DFT results

the gas-phase reaction CH3 → CH2 + H by a collision-limit estimate on PBE0-D3(BJ) with Lindemann falloff (remark: not checked against measurements) -> log10 of an upper bound on the rate constant in s⁻¹ (300 °C, in 100 Pa of N2) -29.8
gas-phase reaction AlH2(iPr-amd) → AlH2 + iPr-amd, iPr-amd: N,N'-diisopropylacetamidinate by a collision-limit estimate on CCSD(T)//PBE0-D3(BJ) with Lindemann falloff (remark: not checked against measurements) -> log10 of an upper bound on the rate constant in s⁻¹ (300 °C, in 100 Pa of N2) -26.9
gas-phase reaction Hdmap → CH3NCH2CH(CH3)OH + CH3, Hdmap: 1-dimethylamino-2-propanol by a collision-limit estimate on CCSD(T)//PBE0-D3(BJ) with Lindemann falloff (remark: not checked against measurements) -> log10 of an upper bound on the rate constant in s⁻¹ (300 °C, in 100 Pa of N2) -10.0
gas-phase reaction SiI3OCH(CH2N(CH3)2)(CH3) → SiI3OCH(CH2NCH3)(CH3) + CH3 by a collision-limit estimate on PBE0-D3(BJ) with Lindemann falloff (remark: not checked against measurements; a species has a lower, rearranged form) -> log10 of an upper bound on the rate constant in s⁻¹ (300 °C, in 100 Pa of N2) -7.1
gas-phase reaction CH3N(CH3)CHCHN(CH3)CH3 → CH3N(CH3)CHCHNCH3 + CH3 by a collision-limit estimate on r2SCAN-D4//PBE0-D3(BJ) with Lindemann falloff (remark: not checked against measurements) -> log10 of an upper bound on the rate constant in s⁻¹ (300 °C, in 100 Pa of N2) 1.1
gas-phase reaction Al(CH3O)(CH3)2 → Al(CH3)2 + CH3O by a collision-limit estimate on CCSD(T)//PBE0-D3(BJ) with Lindemann falloff (remark: not checked against measurements) -> log10 of an upper bound on the rate constant in s⁻¹ (300 °C, in 100 Pa of N2) -26.8
gas-phase reaction Al(N(CH3)2)2I → Al(N(CH3)2)(CH3N)I + CH3 by a collision-limit estimate on PBE0-D3(BJ) with Lindemann falloff (remark: not checked against measurements) -> log10 of an upper bound on the rate constant in s⁻¹ (300 °C, in 100 Pa of N2) -12.2
the gas-phase reaction HCN → CN + H by a collision-limit estimate on PBE0-D3(BJ) with Lindemann falloff (remark: not checked against measurements) -> log10 of an upper bound on the rate constant in s⁻¹ (300 °C, in 100 Pa of N2) -37.8